Computed values

r2SCAN50 gives TeS2 [P6_3/mmc, No. 194] (remark: doubtful: it includes the strain energy of another functional's geometry) an energy difference ΔE with respect to the P212121 phase of 442.6 meV/atom.